Calculated properties

Mg3O8V2 in Cmce, ion: Ag, by: interstitial, directions: 1 by HSE06 (on a learned potential's structures, which DFT didn't relax again where its forces were small, with any size correction from that potential's own relaxations, and in HSE06's lattice) -> HSE06 diffusion barrier for interstitial silver along the most favourable path 1.294 eV